With LAK on r²SCAN geometries, we obtain for a Ga atom (bonded to 4 O; 3.43 Å from the defect) at interstitial H (charge -1; as H on metal; nearest metals Ga at 1.5 Å, In at 3.0 Å, Ga at 3.2 Å, Ga at 3.4 Å and Ga at 3.5 Å) in low-density non-crystalline InGaZnO4 (mass density 4.75 g/cm³) (remark: such values missed their lab check; a learned potential made the glass; usually not the lowest form at this charge) a quadrupole coupling C_Q of ⁷¹Ga of -15.8 MHz. With r2SCAN meta-GGA, we obtain for a Ga atom (bonded to 4 O at 1.84 to 1.88 Å) in amorphous In-Ga-Zn oxide (In:Ga:Zn = 1:3:2) (defect-free, quenched sample 4) (remark: such values missed their lab check; a learned potential made the glass) a quadrupole coupling C_Q of ⁷¹Ga of -17.1 MHz and a field-gradient asymmetry η of 0.07. Calculations on a Ga atom (bonded to 5 O at 1.89 to 2.12 Å) in amorphous 1:2:1 indium-gallium-zinc oxide (melt-quench model no. 1, without defects) with r²SCAN with semicore states (remark: such values missed their lab check; a learned potential made the glass) yield a quadrupole coupling C_Q of ⁷¹Ga of -20.1 MHz. With r2SCAN meta-GGA, we obtain for a Ga atom (bonded to 5 O; 2.47 Å from the defect) at an O vacancy holding two H (charge +2; as one H on metal and a hydroxyl; the missing O was bonded to 3 In and 1 Zn; nearest metals In at 1.9 Å, In at 2.3 Å, Zn at 2.6 Å, In at 2.8 Å and In at 3.4 Å) in amorphous In-Ga-Zn oxide (In:Ga:Zn = 10:1:1) (remark: such values missed their lab check; a learned potential made the glass) a quadrupole coupling C_Q of ⁷¹Ga of -14.1 MHz and a field-gradient asymmetry η of 0.80. Calculations on a Ga atom (bonded to 5 O; 3.75 Å from the defect) at an O vacancy (charge +2; the missing O was bonded to 1 In, 1 Ga and 1 Zn; nearest metals Zn at 2.0 Å, Ga at 2.5 Å, In at 2.5 Å, Zn at 3.2 Å and Ga at 3.6 Å) in amorphous 4:2:3 indium-gallium-zinc oxide with LAK on r²SCAN geometries (remark: such values missed their lab check; a learned potential made the glass) yield a quadrupole coupling C_Q of ⁷¹Ga of -17.3 MHz. Calculations on a Ga atom (neighbours O at 1.82, 1.89, 1.98 and 2.05 Å; H at 1.66 Å; nearest metal Ga at 2.98 Å; 1.66 Å from the defect) at an O vacancy holding one H (charge +1; as H on metal; the missing O was bonded to 3 In and 1 Ga; nearest metals Ga at 1.9 Å, In at 2.2 Å, In at 2.5 Å, In at 2.8 Å and In at 3.2 Å) in amorphous ternary oxide containing indium and gallium in a mole ratio of 1 to 1 with LAK on r²SCAN geometries (remark: such values missed their lab check; a learned potential made the glass) yield a quadrupole coupling C_Q of ⁷¹Ga of -15.4 MHz and a field-gradient asymmetry η of 0.46. With LAK on r²SCAN geometries, we obtain for a Ga atom (bonded to 4 O; 3.43 Å from the defect) at interstitial H (charge -1; as a hydroxyl; nearest metals Ga at 2.7 Å, In at 2.7 Å, In at 2.8 Å, In at 2.9 Å and In at 3.1 Å) in amorphous 2:2:1 indium-gallium-zinc oxide (remark: such values missed their lab check; a learned potential made the glass; metals trap two of the electrons, and in HSE06 such forms are almost never as stable as charge +1) a quadrupole coupling C_Q of ⁷¹Ga of -14.1 MHz. With HSE06 on r²SCAN geometries, we obtain for a Ga atom (bonded to 5 O; 3.86 Å from the defect) at interstitial H (charge +1; as a hydroxyl; nearest metals Ga at 2.4 Å, Zn at 2.5 Å, Zn at 2.6 Å, Ga at 2.8 Å and Zn at 3.1 Å) in amorphous ternary oxide containing gallium and zinc in a mole ratio of 1 to 2 (remark: such values missed their lab check; a learned potential made the glass) a quadrupole coupling C_Q of ⁷¹Ga of -11.9 MHz. Calculations on a Ga atom (bonded to 5 O; 3.82 Å from the defect) at interstitial H (charge -1; as a hydroxyl; nearest metals Ga at 2.4 Å, Ga at 2.4 Å, Zn at 2.9 Å, Ga at 2.9 Å and Ga at 3.3 Å) in amorphous ternary oxide containing gallium and zinc in a mole ratio of 5 to 1 with HSE06 on r²SCAN geometries (remark: such values missed their lab check; a learned potential made the glass; metals trap two of the electrons, and in HSE06 such forms are almost never as stable as charge +1) yield a quadrupole coupling C_Q of ⁷¹Ga of 10.5 MHz. With r2SCAN meta-GGA, we obtain for a Ga atom (bonded to 6 O; 3.79 Å from the defect) at interstitial H (charge +1; as a hydroxyl; nearest metals Zn at 2.2 Å, Ga at 2.4 Å, Zn at 2.4 Å, In at 2.6 Å and In at 2.8 Å) in amorphous In-Ga-Zn oxide (In:Ga:Zn = 2:1:1) (remark: such values missed their lab check; a learned potential made the glass) a quadrupole coupling C_Q of ⁷¹Ga of 9.0 MHz and a field-gradient asymmetry η of 0.20. With HSE06 on r²SCAN geometries, we obtain for a Ga atom (bonded to 4 O and 1 H; to 4 O without the defect; 1.75 Å from the defect) at interstitial H (charge -1; as H on metal; nearest metals Ga at 1.7 Å, Ga at 1.8 Å, Ga at 2.6 Å, Ga at 3.2 Å and Ga at 3.4 Å) in Ga2O3 (amorphous) (remark: such values missed their lab check; a learned potential made the glass; usually not the lowest form at this charge) a quadrupole coupling C_Q of ⁷¹Ga of 14.6 MHz. Calculations on a Ga atom (bonded to 4 O; to 5 O without the defect; 3.57 Å from the defect) at interstitial H (charge -1; as H on metal; nearest metals Ga at 1.5 Å, Ga at 1.9 Å, Ga at 3.1 Å, Ga at 3.6 Å and In at 3.8 Å) in amorphous 2:3:1 indium-gallium-zinc oxide with HSE06 on r²SCAN geometries (remark: such values missed their lab check; a learned potential made the glass; usually not the lowest form at this charge; includes a lasting rearrangement of the glass) yield a quadrupole coupling C_Q of ⁷¹Ga of -27.2 MHz. Calculations on a Ga atom (bonded to 4 O; 3.65 Å from the defect) at an O vacancy (charge 0; the missing O was bonded to 1 Ga and 3 Zn; nearest metals Zn at 1.5 Å, Ga at 1.5 Å, Zn at 2.0 Å, Zn at 2.3 Å and Zn at 3.4 Å) in amorphous 1:3:6 indium-gallium-zinc oxide with HSE06 on r²SCAN geometries (remark: such values missed their lab check; a learned potential made the glass) yield a quadrupole coupling C_Q of ⁷¹Ga of -15.7 MHz. With r2SCAN meta-GGA, we obtain for a Ga atom (bonded to 5 O at 1.90 to 2.04 Å) in amorphous ternary oxide containing indium and gallium in a mole ratio of 2 to 1 (melt-quench model no. 2, without defects) (remark: such values missed their lab check; a learned potential made the glass) a quadrupole coupling C_Q of ⁷¹Ga of 19.1 MHz and a field-gradient asymmetry η of 0.67. With HSE06 on r²SCAN geometries, we obtain for a Ga atom (bonded to 4 O; 2.70 Å from the defect) at an O vacancy holding two H (charge 0; as two H on metals; the missing O was bonded to 2 Ga and 2 Zn; nearest metals Ga at 1.9 Å, Zn at 2.3 Å, Zn at 2.7 Å, Zn at 3.0 Å and Ga at 3.0 Å) in amorphous ternary oxide containing gallium and zinc in a mole ratio of 1 to 1 (remark: such values missed their lab check; a learned potential made the glass) a quadrupole coupling C_Q of ⁷¹Ga of 12.2 MHz. Calculations on a Ga atom (bonded to 4 O at 1.78 to 1.86 Å) in amorphous 2:1:2 indium-gallium-zinc oxide (melt-quench model no. 4, without defects) with HSE06 on r²SCAN geometries (remark: such values missed their lab check; a learned potential made the glass) yield a quadrupole coupling C_Q of ⁷¹Ga of -16.3 MHz. Calculations on a Ga atom (bonded to 4 O at 1.82 to 1.91 Å) (the higher in coupling of 2 such) in amorphous 1:1:2 indium-gallium-zinc oxide (melt-quench model no. 1, without defects) with r2SCAN meta-GGA (remark: such values missed their lab check; a learned potential made the glass) yield a quadrupole coupling C_Q of ⁷¹Ga of 22.1 MHz and a field-gradient asymmetry η of 0.50. Calculations on a Ga atom (bonded to 4 O; 3.54 Å from the defect) at an O vacancy holding one H (charge -1; as H on metal; the missing O was bonded to 3 Ga; nearest metals Ga at 1.5 Å, Ga at 1.6 Å, Ga at 2.1 Å, Ga at 2.7 Å and Ga at 3.4 Å) in amorphous In-Ga-Zn oxide (In:Ga:Zn = 1:4:1) with LAK on r²SCAN geometries (remark: such values missed their lab check; a learned potential made the glass; metals trap two of the electrons, and in HSE06 such forms are almost never as stable as charge +1) yield a quadrupole coupling C_Q of ⁷¹Ga of 16.9 MHz. With LAK on r²SCAN geometries, we obtain for a Ga atom (bonded to 5 O; 3.91 Å from the defect) at an O vacancy holding two H (charge 0; as two H on metals; the missing O was bonded to 3 In and 1 Ga; nearest metals In at 2.2 Å, In at 2.2 Å, In at 2.2 Å, Ga at 2.3 Å and In at 3.1 Å) in amorphous 4:1:1 indium-gallium-zinc oxide (remark: such values missed their lab check; a learned potential made the glass) a quadrupole coupling C_Q of ⁷¹Ga of 6.7 MHz. Calculations on a Ga atom (bonded to 4 O; 3.27 Å from the defect) at interstitial H (charge -1; as H on metal; nearest metals Zn at 1.7 Å, In at 2.0 Å, Zn at 2.4 Å, Zn at 3.1 Å and Ga at 3.3 Å) in amorphous 1:1:4 indium-gallium-zinc oxide with HSE06 on r²SCAN geometries (remark: such values missed their lab check; a learned potential made the glass; usually not the lowest form at this charge; the sign means little, as η is near 1) yield a quadrupole coupling C_Q of ⁷¹Ga of -16.5 MHz. With HSE06 on r²SCAN geometries, we obtain for a Ga atom (bonded to 4 O; 2.82 Å from the defect) at an O vacancy holding two H (charge +2; as one H on metal and a hydroxyl; the missing O was bonded to 3 Ga; nearest metals Ga at 1.6 Å, Ga at 2.0 Å, Ga at 2.7 Å, Ga at 3.4 Å and Ga at 3.4 Å) in amorphous ternary oxide containing gallium and zinc in a mole ratio of 2 to 1 (remark: such values missed their lab check; a learned potential made the glass; includes a lasting rearrangement of the glass; the sign means little, as η is near 1) a quadrupole coupling C_Q of ⁷¹Ga of 28.0 MHz. With LAK on r²SCAN geometries, we obtain for a Ga atom (bonded to 4 O; to 5 O without the defect; 2.22 Å from the defect) at an O vacancy (charge 0; the missing O was bonded to 2 In and 2 Ga; nearest metals Ga at 1.8 Å, In at 1.9 Å, Ga at 2.2 Å, In at 2.7 Å and Ga at 3.3 Å) in amorphous ternary oxide containing indium and gallium in a mole ratio of 3 to 1 (remark: such values missed their lab check; a learned potential made the glass; it may ionize in a larger cell) a quadrupole coupling C_Q of ⁷¹Ga of 33.8 MHz.